r²SCAN on HSE06 geometries predicts that a N-site vacancy neighboring a Ga-site vacancy in wurtzite gallium(III) nitride (charge +3, spin 3/2, about Cs symmetry, nucleus: Ga with 4 N at 1.93 to 1.95 Å, 1.93 Å from the atom with the most spin, mean of 2 alike) (remark: a state with opposed spins is lower; the ground state is unsure; the isotropic part lacks core polarization; in a test radical the isotropic part was over 25% off the all-electron value) has a Fermi contact term for ⁶⁹Ga of -39.3 MHz and an anisotropic part (A∥ − a_iso)/2 of the ⁶⁹Ga hyperfine interaction of -0.42 MHz.